Calculated properties

intact H2 molecule in the interstitial space of amorphous In–Ga–Zn oxide (In/Ga/Zn = 2/1/1), εF at the CBM, chemical potential taken from H2 gas by HISS (remark: a learned potential made the glass; not checked against measurements) -> standard deviation of the formation energy of intact H2 over void-adjacent sites in charge state 0 0.15 eV
interstitial H2 in amorphous In-Zn-O (In:Zn = 1:3), εF at the CBM, chemical potential taken from H2 gas by HISS (remark: a learned potential made the glass; not checked against measurements) -> standard deviation of the formation energy of intact H2 over void-adjacent sites in charge state 0 0.27 eV
single water molecule incorporated molecularly or as two hydroxyl groups in amorphous InGaZnO4 with a low density of 4.75 g cm⁻³, Fermi level at the conduction band minimum, against water vapour by HISS (remark: a learned potential made the glass; not checked against measurements, and a related check on crystals missed; without dispersion) -> standard deviation over sites beside voids of the formation energy (charge 0, as two hydroxyls) 0.49 eV, standard deviation over sites beside voids of the formation energy (charge 0, as a whole molecule) 0.23 eV
an interstitial H2 molecule in amorphous In-Zn oxide (In:Zn = 1:1), Fermi level at the conduction band minimum, against H2 gas by DD-PBE0 (remark: a learned potential made the glass; not checked against measurements) -> standard deviation of the formation energy of intact H2 over void-adjacent sites in charge state 0 0.10 eV
intact O2 molecule in the interstitial space of amorphous In–Ga–Zn oxide (In/Ga/Zn = 2/3/1), εF at the CBM, chemical potential taken from O2 gas by DD-PBE0 (remark: a learned potential made the glass; not checked against measurements, and a related check on crystals missed; without dispersion) -> standard deviation of the defect formation energy over void-adjacent sites (q = 0) 0.40 eV, standard deviation of the defect formation energy over void-adjacent sites (q = -1) 0.37 eV, standard deviation of the defect formation energy over void-adjacent sites (q = -2) 0.29 eV
intact O2 molecule in the interstitial space of amorphous In–Ga–Zn oxide (In/Ga/Zn = 1/1/4), εF at the CBM, chemical potential taken from O2 gas by DD-PBE0 (remark: a learned potential made the glass; not checked against measurements, and a related check on crystals missed; without dispersion) -> standard deviation of the defect formation energy over void-adjacent sites (q = 0) 0.31 eV, standard deviation of the defect formation energy over void-adjacent sites (q = -1) 0.34 eV, standard deviation of the defect formation energy over void-adjacent sites (q = -2) 0.21 eV
intact N2 molecule in the interstitial space of amorphous In–Ga–Zn oxide (In/Ga/Zn = 3/1/1), εF at the CBM, chemical potential taken from N2 gas by DFT-HSE06 (remark: a learned potential made the glass; not checked against measurements; without dispersion) -> standard deviation of the defect formation energy over void-adjacent sites (q = 0) 0.44 eV
molecular H2 at an interstitial site in a-Ga2O3, εF at the CBM, chemical potential taken from H2 gas by DD-PBE0 (remark: a learned potential made the glass; not checked against measurements) -> standard deviation of the formation energy of intact H2 over void-adjacent sites in charge state 0 0.15 eV
interstitial N2 in amorphous In-Ga-O (In:Ga = 2:1), εF at the CBM, chemical potential taken from N2 gas by HSE06 (relaxed in HSE06) (remark: a learned potential made the glass; not checked against measurements; without dispersion) -> standard deviation of the defect formation energy over void-adjacent sites (q = 0) 0.66 eV
interstitial O2 in amorphous In-Zn-O (In:Zn = 1:5), εF at the CBM, chemical potential taken from O2 gas by HISS (remark: a learned potential made the glass; not checked against measurements, and a related check on crystals missed; without dispersion; the sites that gave a value needn't be typical) -> standard deviation of the defect formation energy over void-adjacent sites (q = 0) 0.45 eV
one H2O molecule incorporated in a-In2O3 (intact or as two OH groups), Fermi level at the conduction band minimum, against water vapour by DD-PBE0 (remark: a learned potential made the glass; not checked against measurements, and a related check on crystals missed; without dispersion) -> standard deviation over sites beside voids of the formation energy (charge 0, as two hydroxyls) 0.29 eV, standard deviation over sites beside voids of the formation energy (charge 0, as a whole molecule) 0.25 eV
one added water molecule (whole or as two hydroxyls) in amorphous In-Ga-Zn oxide (In:Ga:Zn = 5:1:6), Fermi level at the conduction band minimum, against water vapour by HISS (remark: a learned potential made the glass; not checked against measurements, and a related check on crystals missed; without dispersion) -> standard deviation over sites beside voids of the formation energy (charge 0, as two hydroxyls) 0.42 eV, standard deviation over sites beside voids of the formation energy (charge 0, as a whole molecule) 0.34 eV
intact O2 molecule in the interstitial space of amorphous In–Ga–Zn oxide (In/Ga/Zn = 2/1/2), εF at the CBM, chemical potential taken from O2 gas by HISS (remark: a learned potential made the glass; not checked against measurements, and a related check on crystals missed; without dispersion) -> standard deviation of the defect formation energy over void-adjacent sites (q = 0) 0.42 eV, standard deviation of the defect formation energy over void-adjacent sites (q = -1) 0.37 eV, standard deviation of the defect formation energy over void-adjacent sites (q = -2) 0.35 eV
interstitial N2 in amorphous In-Ga-O (In:Ga = 1:1), εF at the CBM, chemical potential taken from N2 gas by HSE06 (relaxed in HSE06) (remark: a learned potential made the glass; not checked against measurements; without dispersion) -> standard deviation of the defect formation energy over void-adjacent sites (q = 0) 0.51 eV
one added water molecule (whole or as two hydroxyls) in amorphous In-Ga-Zn oxide (In:Ga:Zn = 10:1:1), Fermi level at the conduction band minimum, against water vapour by DFT-r2SCAN (remark: a learned potential made the glass; not checked against measurements, and a related check on crystals missed; without dispersion) -> standard deviation over sites beside voids of the formation energy (charge 0, as two hydroxyls) 0.17 eV, standard deviation over sites beside voids of the formation energy (charge 0, as a whole molecule) 0.44 eV
interstitial H2 in amorphous In-Ga-O (In:Ga = 1:5), εF at the CBM, chemical potential taken from H2 gas by HISS (remark: a learned potential made the glass; not checked against measurements) -> standard deviation of the formation energy of intact H2 over void-adjacent sites in charge state 0 0.07 eV
intact O2 molecule in the interstitial space of amorphous In–Ga–Zn oxide (In/Ga/Zn = 1/1/2), εF at the CBM, chemical potential taken from O2 gas by DD-PBE0 (remark: a learned potential made the glass; not checked against measurements, and a related check on crystals missed; without dispersion) -> standard deviation of the defect formation energy over void-adjacent sites (q = 0) 0.46 eV, standard deviation of the defect formation energy over void-adjacent sites (q = -1) 0.53 eV, standard deviation of the defect formation energy over void-adjacent sites (q = -2) 0.67 eV
one excess H2O in molecular or dissociated (2 OH) form in a-InGaZnO (In/Ga/Zn = 3/2/1), Fermi level at the conduction band minimum, against water vapour by HISS (remark: a learned potential made the glass; not checked against measurements, and a related check on crystals missed; without dispersion) -> standard deviation over sites beside voids of the formation energy (charge 0, as two hydroxyls) 0.48 eV, standard deviation over sites beside voids of the formation energy (charge 0, as a whole molecule) 0.27 eV
interstitial H2 in amorphous In-Ga-O (In:Ga = 1:2), εF at the CBM, chemical potential taken from H2 gas by DFT-r2SCAN (remark: a learned potential made the glass; not checked against measurements) -> standard deviation of the formation energy of intact H2 over void-adjacent sites in charge state 0 0.11 eV
intact N2 molecule in the interstitial space of amorphous In–Ga–Zn oxide (In/Ga/Zn = 2/2/1), εF at the CBM, chemical potential taken from N2 gas by DFT-r2SCAN (remark: a learned potential made the glass; not checked against measurements; without dispersion) -> standard deviation of the defect formation energy over void-adjacent sites (q = 0) 0.49 eV
interstitial N2 in amorphous Ga-Zn-O (Ga:Zn = 1:5), εF at the CBM, chemical potential taken from N2 gas by DFT-r2SCAN (remark: a learned potential made the glass; not checked against measurements; without dispersion) -> standard deviation of the defect formation energy over void-adjacent sites (q = 0) 0.40 eV
interstitial N2 in amorphous In-Zn-O (In:Zn = 1:2), εF at the CBM, chemical potential taken from N2 gas by HSE06 (relaxed in HSE06) (remark: a learned potential made the glass; not checked against measurements; without dispersion) -> standard deviation of the defect formation energy over void-adjacent sites (q = 0) 0.48 eV
intact H2 molecule in the interstitial space of amorphous In–Ga–Zn oxide (In/Ga/Zn = 4/2/3), εF at the CBM, chemical potential taken from H2 gas by DFT-r2SCAN (remark: a learned potential made the glass; not checked against measurements) -> standard deviation of the formation energy of intact H2 over void-adjacent sites in charge state 0 0.08 eV
intact O2 molecule in the interstitial space of amorphous In–Ga–Zn oxide (In/Ga/Zn = 4/1/1), εF at the CBM, chemical potential taken from O2 gas by DD-PBE0 (remark: a learned potential made the glass; not checked against measurements, and a related check on crystals missed; without dispersion) -> standard deviation of the defect formation energy over void-adjacent sites (q = 0) 0.31 eV, standard deviation of the defect formation energy over void-adjacent sites (q = -1) 0.35 eV, standard deviation of the defect formation energy over void-adjacent sites (q = -2) 0.30 eV
interstitial H2 in amorphous In-Zn-O (In:Zn = 2:1), εF at the CBM, chemical potential taken from H2 gas by DD-PBE0 (remark: a learned potential made the glass; not checked against measurements) -> standard deviation over sites beside voids of the formation energy (charge 0, where H2 splits as it settles) 0.24 eV, standard deviation of the formation energy of intact H2 over void-adjacent sites in charge state 0 0.06 eV
an interstitial H2 molecule in amorphous In-Ga-Zn oxide (In:Ga:Zn = 5:1:3), Fermi level at the conduction band minimum, against H2 gas by DD-PBE0 (remark: a learned potential made the glass; not checked against measurements) -> standard deviation of the formation energy of intact H2 over void-adjacent sites in charge state 0 0.15 eV
interstitial N2 in amorphous In-Ga-O (In:Ga = 3:1), εF at the CBM, chemical potential taken from N2 gas by HSE06 (relaxed in HSE06) (remark: a learned potential made the glass; not checked against measurements; without dispersion) -> standard deviation of the defect formation energy over void-adjacent sites (q = 0) 0.24 eV
intact H2 molecule in the interstitial space of amorphous In–Ga–Zn oxide (In/Ga/Zn = 1/3/2), εF at the CBM, chemical potential taken from H2 gas by HSE06 (relaxed in HSE06) (remark: a learned potential made the glass; not checked against measurements) -> standard deviation of the formation energy of intact H2 over void-adjacent sites in charge state 0 0.09 eV
an interstitial O2 molecule in amorphous In-Ga-Zn oxide (In:Ga:Zn = 1:2:1), Fermi level at the conduction band minimum, against O2 gas by DFT-r2SCAN (remark: a learned potential made the glass; not checked against measurements, and a related check on crystals missed; without dispersion) -> standard deviation of the defect formation energy over void-adjacent sites (q = 0) 0.35 eV, standard deviation of the defect formation energy over void-adjacent sites (q = -1) 0.37 eV, standard deviation of the defect formation energy over void-adjacent sites (q = -2) 0.41 eV